## gas-phase dissociative electron attachment e⁻ + MgCl(NHtBu) → MgCl⁻ + NHtBu
ωB97M-V//ωB97X-D3(BJ) results
remark: not checked against measurements
reaction threshold energy from thermochemistry at 0 K: 1.73 eV

## reaction CH3N(CH2)CHCHN(CH2)CH2(a) → CH3N(CH)CHCHN(CH2)CH2(a) + H(a) on δ-Ni2Si(100), Ni termination, b < a < c axis convention
RPBE//rev-vdW-DF2 results
remark: not checked against measurements
energy of reaction with all species adsorbed separately: 0.41 eV

## Zn/Si co-substituted wurtzite AlN with cation-site fractions of 16.7% Zn and 16.7% Si, (0001) film at +3% biaxial strain, one quasi-random Al32Zn8Si8N48 cell, single domain
r²SCAN results
remark: not checked against measurements
piezoelectric stress coefficient e33: 1.70 C m⁻²
piezoelectric stress coefficient e31: -0.27 C m⁻²
piezoelectric stress coefficient e15: -0.09 C m⁻²
e31,eff of a substrate-clamped thin film: -0.81 C m⁻²

## SiH3N(CH3)2 on Si-terminated TaSi2(10-12)
rev-vdW-DF2 results
remark: this method missed its lab check; some starts fell apart, so it may be short-lived
adsorption energy E_ads (negative = bound): -1.66 eV
E_f (vs. CH4(g), NH3(g), SiH4(g), H2(g)): -0.04 eV

## F-adsorbed AlN(10-10) (θ = 4.3 F/nm², initially adsorbate-free surface), 0.93 nm² cell
r²SCAN+rVV10 results
remark: a rebuilt layer, which a real surface needn't reach
shift of the vacuum level from the unmodified surface, relative to the potential deep in the slab: 1.78 eV

## MoO2(OH)–OMoO2OH + H3O⁺(aq) (Mo–O acid hydrolysis, MoO3 cluster model), 3 further explicit waters, etchant at 1 mol/L, hydrolysis
ωB97M-V/SMD//B3LYP-D4 results
remark: this method missed its lab check; rough, as its top isn't a saddle; probably too high, as the hydronium must stay beside the bond; the metal has fewer neighbors than in many solids, so may react far more easily than its film; the metal may hold too few waters; ωB97M-V's barriers on metals are below measured ones; forms with a further bridge, which can be much lower, were left out
gas-phase electronic energy component of the Gibbs free energy of activation at 25 °C: 40.1 kJ mol⁻¹
continuum solvation correction ΔΔG_solv to the free-energy barrier at 25 °C: -54.7 kJ mol⁻¹
ΔZPE term of the free-energy barrier ΔG‡ at 25 °C: 11.5 kJ mol⁻¹
thermal enthalpy correction to ΔG‡ (excluding ZPE) at 25 °C: -6.5 kJ mol⁻¹
entropic component of the activation free energy (−TΔS, 25 °C): 69.3 kJ mol⁻¹

## Fe–Ga pair (neutral atoms, isolated), lowest electronic state found, positive if the Ga end is positive
scalar-relativistic r²SCAN results
net electric dipole at a pair distance of 2 Å: -0.81 D
net electric dipole at a pair distance of 2.2 Å: -0.78 D

## the reaction SiF* → F* + Si* on Mo(321)
harmonic transition-state theory on RPBE//rev-vdW-DF2 results
base-10 logarithm of the forward reaction rate constant in s⁻¹ at 200 °C: 6.0
base-10 logarithm of the forward reaction rate constant in s⁻¹ at 300 °C: 7.2
base-10 logarithm of the forward reaction rate constant in s⁻¹ at 400 °C: 8.0
log10 of the reverse rate coefficient in s⁻¹ per surface site at 300 °C, for unit coverages of the reacting species: 1.9

## amorphous In-Ga mixed oxide with a molar In-to-Ga ratio of 1:1, In atom (bonded to 6 O at 2.06 to 2.30 Å), defect-free, quenched sample 2
r²SCAN with semicore states results
remark: such values missed their lab check, which had only other elements; a learned potential made the glass
C_Q(¹¹⁵In): -221 MHz

## amorphous HfO2 surface at a coverage of 6.7 OH per nm², C atom (bonded to 2 H and 2 C; one of 2 alike) of intact adsorbed BuOH, coverage 0.84 per nm²
HSE06 ΔSCF on r²SCAN+rVV10 geometries results
remark: not checked against measurements; one small patch, and a learned potential made the glass
core-level C 1s binding-energy shift (relative to C bonded to 2 H and 2 C in gaseous BuOH, 1.52 and 1.52 Å from its heavy neighbours): -0.75 eV

## Ge–H cleavage of Ge(GeH3)2(OH)-H by HF2⁻ (germanium cluster model, aqueous), 3 further explicit waters, etchant at 1 mol/L, an alternative to the lowest path found, direct path with no adduct
ωB97M-V/C-PCM//B3LYP-D4 results
remark: this method missed its lab check; ωB97M-V's barriers for Ge and SiGe are far above those from measured etch rates
activation free energy at 25 °C (largest rise from the reactants or any earlier minimum): 123.8 kJ mol⁻¹

## W(110) with 8.0×10¹⁴ cm⁻² F adsorbed on the terrace, etch step *WO2F + *F → WO2F2(g) (the W is an adatom, and takes F from the terrace), 1.13 nm² cell
RPBE//r²SCAN+rVV10 results
remark: not checked against measurements
overall reaction energy to the desorbed products: 1.73 eV
reaction energy excluding product desorption: 0.18 eV
E_des(product): 1.55 eV

## TiN (Fm-3m), dissolved Fe, rich limits set by the pure elements or spontaneous vacancies, ignoring other compounds
PBEsol on r²SCAN geometries results
remark: the same calculation in r2SCAN missed its lab check
equilibrium activation energy Q for diffusion via Ti vacancies in the Ti-rich limit, measured from its lowest-energy site: 5.65 eV
equilibrium activation energy Q for diffusion via N vacancies in the Ti-rich limit, measured from its lowest-energy site: 3.20 eV
equilibrium activation energy Q for diffusion via Ti vacancies in the N-rich limit, measured from its lowest-energy site: 3.11 eV
equilibrium activation energy Q for diffusion via N vacancies in the N-rich limit, measured from its lowest-energy site: 10.82 eV

## O-deficient orthorhombic Pca2_1 HfO2 with uncompensated vacancies on 3.12% of the O sites, (111) film at -2% biaxial strain, Hf32O62 cell, uniform polarization reversal through the tetragonal structure
HSE06 on r²SCAN+rVV10 geometries results
calculated E_gap (at the transition state): 2.33 eV

## monoclinic Ga2O3, cobalt substituting for gallium, charge -1, spin 3/2, on the Ga site with 6 O at a mean 2.00 Å, about Cs symmetry, nucleus: Ga with 4 O at 1.84 Å, 3.26 Å from the atom with the most spin
HSE results
remark: the isotropic part lacks core polarization
⁶⁹Ga A-tensor eigenvalue of least magnitude: 1.98 MHz
middle principal value of A(⁶⁹Ga) by magnitude: 2.60 MHz
⁶⁹Ga principal hyperfine coupling constant (largest in magnitude): 3.69 MHz

## PdSi (palladium silicide) (Pnma), vacancy on the silicon sublattice
PBEsol + dilute-defect thermodynamics results
remark: not checked against measurements
effective defect formation energy in the stoichiometric compound at low temperature: 0.95 eV

## gaseous B(PH3)⁺, singlet, cation of: (phosphine)boron
ωB97X-D3(BJ) results
distance between the boron and phosphorus atoms: 2.227 Å

## ruthenium (0001) surface, bare before adsorption, with 7.9 × 10¹⁴ F atoms/cm² adsorbed, reaction 1/2 F2(g) → F(surface), 0.76 nm² cell
RPBE//r²SCAN+rVV10 results
remark: r2SCAN+rVV10 missed its lab check
integral reaction energy at this coverage, averaged from zero coverage: -2.67 eV
incremental reaction energy, averaged from 5.3 per nm² up to this coverage: -2.60 eV

## formation of acac* and O* from CH3C(O)2CHC(CH3)O* on the (0001) surface of Co, acac: acetylacetonate
optB88-vdW//rev-vdW-DF2 results
remark: not checked against measurements
energy of reaction with all species adsorbed separately: -0.86 eV

## (100) surface of HfF4 with one extra HfF4 unit, reaction Hf* + 4 F* + TMEDA(g) → HfF4(TMEDA)(g) (TMEDA = tetramethylethylenediamine) at the added Hf atom (originally bonded to 6 F), 1.52 nm² cell
ωB97M-V//r²SCAN+rVV10 results
remark: not checked against measurements
net reaction energy per atom removed: -0.03 eV

## gaseous YCl3(NH3)⁺, doublet, cation of: amminetrichloroyttrium
ωB97X-D3(BJ) results
widest Cl–Y–N angle: 112 deg

## a-Si3N4 with 4.3 NH2/nm² and 4.3 NH/nm², reaction [CH3O3S]* + MoO2Cl2 → Cl* + [CH3O3S]MoO2Cl at a full inhibitor layer of methanesulfonic acid (bound by MeSO3H + NH2* → CH3SO3* + NH3; 3.4 per nm²), less one molecule per cell,, 1.16 nm² cell, gas at 10 Pa
transition-state theory on rev-vdW-DF2//r²SCAN+rVV10 results
remark: not checked against measurements; its edge-sharing tetrahedra may be unusually reactive; one patch of a glass that a learned potential made; the slab has a lower form; with estimated vibrations
log k (base 10, k in s⁻¹) for the surface reaction from the adsorbed state at 400 °C: -4.7

## Co:HfO2 in the antipolar Pbca phase, 9.38 cation% Co, with compensating V_O on 4.69% of O sites, stress-free, one quasi-random Hf29Co3O61 cell
r²SCAN results
remark: not checked against measurements
shortest edge length of the pseudo-cubic unit cell: 5.021 Å
median of the three pseudocubic lattice parameters: 5.081 Å
longest pseudocubic axis: 5.178 Å

## aqueous [MoOF6]²⁻ ion, pentagonal bipyramidal, singlet
ωB97M-V/SMD//B3LYP-D4 with no outer waters results
energy of the highest occupied molecular orbital: -11.119 eV
orbital energy of the possibly diffuse LUMO: -0.121 eV
solvation energy ΔE_solv in implicit solvent: -832.3 kJ mol⁻¹
dipole moment relative to the centre of mass: 2.33 D

## diamond (C), pair made of a substitutional boron atom and a substitutional boron atom, charge 0, atom: C with 4 C at 1.54 to 1.57 Å, 2.4 Å from the defect
r²SCAN ΔSCF results
remark: such values missed their lab check
C 1s BE shift vs. pristine crystal: 0.08 eV
C 1s initial-state CLS vs. defect-free bulk: 0.23 eV
final-state relaxation contribution to the C 1s BE shift from the perfect-lattice value: -0.15 eV

## baddeleyite (O2Zr), ruthenium substituting for zirconium, in its lowest form at each charge
HSE results
remark: the supercell may bias an open shell's anisotropy; not checked against measurements
algebraically smallest eigenvalue of P_ij, the elastic dipole tensor, in the 0 charge state (positive if the crystal expands): -10.5 eV
intermediate principal elastic dipole component, charge 0 (sign convention: positive = expansive): -3.0 eV
largest principal value of the elastic dipole tensor in charge state 0 (positive for lattice expansion): 1.3 eV

## gaseous TiCpMe, name: (cyclopentadienyl)(methyl)titanium
ωB97M-V//ωB97X-D3(BJ) results
remark: a ground state's spin is unsure; more diffuse functions might bind the anion more
energy change of the anion on relaxation from the neutral geometry: -0.02 eV

## ionizing collision of an electron with a free LaCl3 molecule producing LaCl2 + Cl⁺ + 2e
PBE0-D3(BJ)//ωB97X-D3(BJ) results
remark: not checked against measurements
reaction threshold energy from thermochemistry at 0 K: 18.20 eV

## Ne–Xe pair (neutral atoms, isolated), lowest electronic state found, spin-unrestricted
scalar-relativistic r²SCAN results
2M_S at R = 1.1 Å: 0.00
2M_S at R = 1.2 Å: 0.00
2M_S at R = 1.3 Å: 0.00
2M_S at R = 1.4 Å: 0.00
2M_S at R = 1.5 Å: 0.00
2M_S at R = 1.6 Å: 0.00

## NiSi2 (nickel silicide), (132) slab, fluorite structure, unreconstructed, terrace ending in a whole Si-Ni-Si layer, vicinal to (111), third lowest-energy edge termination in PBEsol at midway chemical potentials, whose least coordinated atom is Ni with 4 neighbours, with 1 fewer Si atom per period than the crystal and its terraces would have
LDA on rescaled PBEsol geometries results
remark: not checked against measurements
work function Φ: 4.75 eV

## clean Cu(111), HfI4 adsorbed on a full inhibitor layer of acetic acid (bound by AcOH → C2H3O2* + ½ H2; 6.7 per nm²), less one molecule per cell,, 1.48 nm² cell
rev-vdW-DF2//r²SCAN+rVV10 results
remark: not checked against measurements
molecular adsorption energy (negative if bound): -0.58 eV

## α-Al2O3, pair made of a vacancy on the oxygen sublattice and a hydrogen interstitial defect, charge 0, spin 1/2, about C1 symmetry, nucleus: H with 2 Al at 1.65 to 1.81 Å, part of the defect, 2.26 Å from the atom with the most spin
DD-PBE0 on HSE06 geometries results
remark: this charge is never the stable one
¹H isotropic hyperfine coupling constant: 48.2 MHz
¹H dipolar hyperfine coupling T (A∥ = a_iso + 2T): 20.9 MHz
spin density integrated over the atom's Voronoi cell: 0.230 electrons